Compound & Theory & Result \\
\hline
P-4m2 AlInAs2(100) [zincblende (110)] on R-3m Ge4As2Te7(0001) & r2SCAN+rVV10 with HSE06 band edges & valence-band edge of AlInAs$_2$ above that of Ge$_4$As$_2$Te$_7$ -0.550 eV; conduction-band edge of AlInAs$_2$ above that of Ge$_4$As$_2$Te$_7$ 0.683 eV \\
hexagonal YCuO$_2$(10$\bar{1}$0)/orthorhombic Li$_2$PdO$_2$(001) & r2SCAN+rVV10 with HSE06 band edges & valence-band edge of YCuO$_2$ above that of Li$_2$PdO$_2$ 0.326 eV; conduction-band edge of YCuO$_2$ above that of Li$_2$PdO$_2$ 1.01 eV \\
tetragonal BaTiO$_3$(100)/cubic Ba$_2$MgWO$_6$(100) & r2SCAN+rVV10 with HSE06 band edges & valence-band edge of BaTiO$_3$ above that of Ba$_2$MgWO$_6$ 0.638 eV; conduction-band edge of BaTiO$_3$ above that of Ba$_2$MgWO$_6$ -0.367 eV \\
tetragonal AlInAs$_2$(001) [zincblende (100)]/cubic IrP$_3$(100) & r2SCAN+rVV10 with HSE06 band edges & valence-band edge of AlInAs$_2$ above that of IrP$_3$ -1.13 eV; conduction-band edge of AlInAs$_2$ above that of IrP$_3$ -0.423 eV \\